Computed values

Formula; Space group; Theory; Incompressibility [GPa]
Ba3SrGa4Si4; P-6m2; PET-OMAD-S (machine-learned potential); 50
Ba3PbZr2O9; P-3m1; MACE-MPA-0 (machine-learned potential); 132
CoGaGe; F-43m; HISS; 155
Re3Al2Si4; C2; PBEsol; 231
IrRh2Zn; Cmmm; PBEsol; 269
Nb8TeSe3; I4mm; rVV10; 70
Ga4Se2Te3S; P1; PBEsol; 29
CdHgZn2Se3Te; P1; PET-MAD-S 1.6 (machine-learned potential); 50
Sr3Ti2ZrO9; P-3m1; rigid-ion Morse (force field); 170
EuZn2GaSi; I4mm; PBEsol; 77
MgAgNiAl; F-43m; PBEsol; 112
Ti3MoSi2; Cmmm; PET-OMAD-S (machine-learned potential); 156